Within PBEsol, Ta6Co6Si (R-3m) is found to have a bulk elastic modulus of 256 GPa.